Relaxed structures from a DFT study of interstitial Cl in MgZnSe2 (P-4m2)

They can include metastable forms and reference structures, such as a clean host or a free molecule. Learned potentials proposed many of the starting structures, and made any amorphous part.

A periodic cell (ClMg12Se24Zn12, charge -1), relaxed in DD-RSH-CAM:
49
Lattice="-4.0806 -8.1612 -5.8158 4.0806 -8.1612 5.8158 -8.1612 4.0806 5.8158" pbc="T T T"
Zn -6.148 -6.143 -3.008
Zn -2.088 -10.243 -2.877
Zn -2.123 -6.061 -2.868
Se -6.119 -4.093 -1.741
Se -2.057 -12.267 -1.455
Se -2.027 -8.158 -1.526
Se -6.113 -8.103 -1.483
Se -2.106 -4.043 -1.445
Mg -4.053 -8.162 -0.022
Mg -0.019 -8.122 0.021
Mg -12.199 -4.107 -0.015
Mg -8.102 -4.088 0.039
Mg -0.022 -4.074 -0.002
Mg -4.162 -4.065 0.06
Cl -6.138 -4.08 1.333
Se -0.015 -14.308 1.457
Se -4.115 -10.196 1.47
Se 0.027 -10.183 1.483
Se -8.306 -6.281 1.516
Se -3.909 -6.237 1.543
Se 0.044 -6.088 1.529
Se -0.002 -2.046 1.508
Se -8.336 -1.903 1.518
Se -3.947 -1.893 1.558
Zn -2.05 -10.201 2.817
Zn -6.101 -10.193 2.941
Zn 2.044 -10.208 2.912
Zn -6.126 -6.081 2.854
Zn -6.146 -2.071 2.858
Zn -1.957 -6.163 2.962
Zn -1.989 -1.985 2.959
Se -6.074 -12.246 4.322
Se -2.013 -8.222 4.328
Se 2.089 -8.152 4.28
Se -6.131 -8.136 4.291
Se -2.037 -4.072 4.314
Se -6.154 -0.026 4.304
Se -6.114 -4.08 4.452
Mg -8.148 -8.157 5.82
Mg 0.05 -8.154 5.783
Mg -4.095 -8.115 5.793
Mg -0.026 -4.093 5.836
Mg -4.109 -0.059 5.787
Mg -4.052 -4.089 5.859
Se -0.059 -6.141 7.293
Se -4.036 -2.054 7.344
Se -4.067 -6.119 7.351
Zn -6.077 -2.023 8.718
Zn -2.037 -6.136 8.76
